Compound	System	Functional	Remark	Integrated s spin density within the atom's PAW sphere [electrons]	Atomic p spin population (PAW sphere) [electrons]
reduced-density amorphous InGaZnO$_{4}$ (ρ = 4.75 g cm⁻³)	O atom (neighbours Zn at 1.93 Å (which has 4 O), In at 2.02 Å (4 O), In at 2.19 Å (5 O); 3.36 Å from the defect) at an O vacancy (charge +1; the missing O was bonded to 2 In and 1 Ga; nearest metals Ga at 1.8 Å, In at 2.1 Å, Zn at 3.3 Å, In at 3.5 Å and In at 3.7 Å)	HSE06 on r2SCAN geometries	a learned potential made the glass; this form is never the stable one in HSE06	0.004	0.062